Simulation summary

Mo2ReS6 (space group P3m1) by PBE+D3(BJ) => cell volume per atom 17.1 Å³/atom
iron ruthenium phosphide (FeRuP) (space group Amm2) by RPBE => net spin moment 0.78 μB/atom
tantalum vanadium hydride (TaVH) (space group Cm) by DFT (PBE) => D(E) averaged from about 0.2 eV below to about 0.2 eV above EF 0.639 states/eV per atom, average Fermi velocity 4.341 10⁵ m/s
HfZrGe2O8 (space group Pm) by DFT (PBEsol) => cell volume per atom 11.3 Å³/atom